clean W(110) surface, H2O adsorbed on a full inhibitor layer of isopropanol (bound by iPrOH → C3H7O* + ½ H2; 4.0 per nm²), slab cell with a surface area of 1.48 nm² by RPBE//r²SCAN+rVV10 (remark: r2SCAN+rVV10 missed its lab check on layers' densities and losses; includes a rearrangement of the surface) => molecular adsorption energy (negative if bound) 0.13 eV
bare TiN(100), TiI4 adsorbed on a full inhibitor layer of aniline (bound by aniline → C6H6N* + ½ H2; 4.5 per nm²), less one molecule per cell,, 1.78 nm² cell by r²SCAN+rVV10 (remark: not checked against measurements) => molecular adsorption energy (negative if bound) -0.72 eV
wurtzite CoO(0001) with 5.7 bridging OH per nm² (a model of cobalt's native oxide), MoO2Cl2 adsorbed on a full inhibitor layer of acetylacetone (enol) (bound by Hacac + OH* → C5H7O2* + H2O; 2.8 per nm²), less one molecule per cell,, 1.40 nm² cell by r²SCAN+rVV10 (remark: not checked against measurements; includes a rearrangement of the surface) => molecular adsorption energy (negative if bound) -3.22 eV
clean Co(0001) surface, MoCl5 adsorbed on a full inhibitor layer of butanal (bound by butanal → C4H7O* + ½ H2; 6.1 per nm²), slab cell with a surface area of 1.47 nm² by optB88-vdW//r²SCAN+rVV10 (remark: not checked against measurements; the adsorbed precursor is ionized, so this holds only at about one per cell) => molecular adsorption energy (negative if bound) -1.07 eV
amorphous SiO2 with 4.1 OH per nm², Si(NCO)4 adsorbed on a full inhibitor layer of (dimethylamino)trimethylsilane (bound by SiMe3(NMe2) + H* → SiC3H9* + C2H7N; 2.8 per nm²), 1.45 nm² cell by ωB97M-V//r²SCAN+rVV10 (remark: not checked against measurements; one patch of a glass that a learned potential made; the slab has a lower form) => molecular adsorption energy (negative if bound) -0.87 eV
amorphous HfO2 with 6.7 OH per nm², H2O adsorbed on a full inhibitor layer of pivalic acid (bound by tBuCOOH + OH* → C5H9O2* + H2O; 3.3 per nm²), 1.19 nm² cell by optB88-vdW//r²SCAN+rVV10 (remark: r2SCAN+rVV10 missed its lab check on layers' densities and losses; includes a rearrangement of the surface; one patch of a glass that a learned potential made) => molecular adsorption energy (negative if bound) -0.86 eV
clean NiSi(010) (Pnma setting, b the shortest axis), MoO2Cl2 adsorbed on a full inhibitor layer of (dimethylamino)trimethylsilane (bound by SiMe3(NMe2) → SiC5H14N* + ½ H2; 0.9 per nm²), slab cell with a surface area of 1.13 nm² by r²SCAN+rVV10 (remark: not checked against measurements; includes a rearrangement of the surface; the slab has a lower form) => molecular adsorption energy (negative if bound) -2.87 eV
clean Cu(111) surface, (2,4-dimethylpentadienyl)(ethylcyclopentadienyl)ruthenium adsorbed on a full inhibitor layer of acetylacetone (enol) (bound by Hacac → C5H7O2* + ½ H2; 2.7 per nm²), less one molecule per cell,, slab cell with a surface area of 1.48 nm² by rev-vdW-DF2//r²SCAN+rVV10 (remark: not checked against measurements) => molecular adsorption energy (negative if bound) -0.93 eV
a-Si3N4 surface bearing 4.3 NH2 groups and 4.3 NH groups per nm², tetrakis(dimethylamido)hafnium adsorbed on a full inhibitor layer of octylphosphonic acid (bound by OctPO3H2 + NH2* → PC8H18O3* + NH3; 4.3 per nm²), slab cell with a surface area of 1.16 nm² by rev-vdW-DF2//r²SCAN+rVV10 (remark: not checked against measurements; one patch of a glass that a learned potential made; the slab has a lower form) => molecular adsorption energy (negative if bound) -0.52 eV
clean Ru(0001) surface, H2O adsorbed on a full inhibitor layer of diethyl sulfide (bound by Et2S → C2H5S* + C2H5*; 2.5 per nm²), slab cell with a surface area of 1.57 nm² by optB88-vdW//r²SCAN+rVV10 (remark: r2SCAN+rVV10 missed its lab check on layers' densities and losses; the reference surface relaxed to a lower form) => molecular adsorption energy (negative if bound) -0.34 eV
hydroxylated rutile SnO2(110) with terminal and bridging OH at 4.7 and 4.7 per nm² respectively, MoCl5 adsorbed on a full inhibitor layer of (dimethylamino)trimethylsilane (bound by SiMe3(NMe2) + H* → SiC3H9* + C2H7N; 2.3 per nm²), less one molecule per cell,, slab cell with a surface area of 1.29 nm² by optB88-vdW//r²SCAN+rVV10 (remark: not checked against measurements; sensitive to the slab's thickness) => molecular adsorption energy (negative if bound) -1.45 eV
clean Rh(111) surface, HfCl4 adsorbed on a full inhibitor layer of butanethiol (bound by BuSH → C4H9S* + ½ H2; 7.0 per nm²), slab cell with a surface area of 0.99 nm² by r²SCAN+rVV10 (remark: not checked against measurements; r2SCAN+rVV10's magnetism here may be an artefact) => molecular adsorption energy (negative if bound) -0.31 eV